lanthanum and phosphorus co-doped tetragonal-phase HfO2 (P42/nmc), at 9.38% and 9.38% of cation sites, respectively, zero stress, one Hf26La3P3O64 special quasirandom structure (SQS) by r2SCAN meta-GGA (remark: the same calculation in r2SCAN+rVV10 missed its lab check; the tetragonal cell is distorted, and is tetragonal only on average) → energy difference from the monoclinic phase, E − E_monoclinic -90.8 meV per formula unit
P42/nmc tetragonal ZrO2, Ag on 6.25% of cation sites, compensating O vacancies on 4.69% of O sites, zero stress, one Zr30Ag2O61 special quasirandom structure (SQS) by HSE06 on r2SCAN+rVV10 geometries (remark: the same calculation in r2SCAN+rVV10 missed its lab check) → energy difference from the monoclinic phase, E − E_monoclinic 32.7 meV per formula unit